According to rev-vdW-DF2, trigonal Mo2SSe2Te in P3m1, #156 (+1.5% biaxial strain in (0001), no Poisson relaxation) has an electron effective mass m* of 0.66 m0. According to PBE+D3(BJ)+SOC, a free-standing 2D crystal of indium monoselenide (InSe) (biaxially strained in plane by -1.5%) has an electron effective mass m* of 0.18 m0. At the r2SCAN+D3(BJ)-ATM level, SnGeSi2O8 in Pm (+0.75% biaxial strain in the (001) plane) shows an electron effective mass m* of 0.35 m0. At the BLYP level, cubic Rb3ScCl6 in Fm-3m, #225 (remark: doubtful) shows an electron effective mass m* of 2.95 m0. At the PBE level, Ta2O5 in Cm shows an electron effective mass m* of 2.28 m0. According to LDA, hexagonal boron nitride (BN) in P-6m2, #187 (+4.5% isotropic strain within the (0001) plane) has an electron effective mass m* of 0.91 m0. According to RPBE, triclinic Li2In2SiGe3O12 in P1, #1 has an electron effective mass m* of 0.38 m0. At the PBE+D3(BJ) level, Sn4S7Se in Pm (+3% uniaxial strain along [100]) shows an electron effective mass m* of 0.37 m0. At the PBEsol level, half-Heusler TaFeSb in F-43m, #216 (+1% biaxial strain in (001), no Poisson relaxation) (remark: doubtful) shows an electron effective mass m* of 0.34 m0. According to r2SCAN, rock-salt TlBr in Fm-3m has an electron effective mass m* of 0.33 m0. Experimentally, TlBr (cubic, Pm-3m) has an electron mass of 0.5 m_e (polaron). At the PBEsol level, BaSrZr2O6 in Pmm2 (-2% uniaxial strain along [100]) shows an electron effective mass m* of 0.76 m0. At the LDA level, SrMgGe in F-43m (on the lattice of CaMgGe) shows an electron effective mass m* of 0.44 m0. According to PBE, a sheet of Ga2SeS (+1% uniaxial strain along a shortest lattice vector) has an electron effective mass m* of 0.19 m0. According to PBE, Na2PbO2 in C2/c (on the lattice of Ag2PbO2) has an electron effective mass m* of 0.53 m0. According to PBEsol, Sc5B2N7 in R3m has an electron effective mass m* of 1.98 m0. According to r2SCAN, InF3 in R-3c has an electron effective mass m* of 0.50 m0. At the PBEsol level, orthorhombic TiSi3O8 in Immm, #71 shows an electron effective mass m* of 1.47 m0. At the PBE level, orthorhombic Sr2HfTiO6 in Pmm2, #25 shows an electron effective mass m* of 1.51 m0. At the PBE level, Ga4NP3 in P-4m2 (+2.25% shear strain between [100] and [001]) shows an electron effective mass m* of 0.08 m0. According to optB88-vdW, tetragonal Ba3ZrTi2O9 in P4/mmm, #123 (applied [110]–[001] shear of +1.5%) has an electron effective mass m* of 0.66 m0. At the PBE level, orthorhombic ordered Sn0.75Si0.25O2 in Pmmm, #47 shows an electron effective mass m* of 0.19 m0. At the GLLB-SC level, a sheet of VReSe4 (on the lattice of VReS4) shows an electron effective mass m* of 0.51 m0. At the PBE level, Pb5STe4 in I4/mmm (+1.5% biaxial strain in the (001) plane) shows an electron effective mass m* of 0.20 m0. According to LDA, monoclinic SnGe3S2Se2 in Pm, #6 has an electron effective mass m* of 0.34 m0.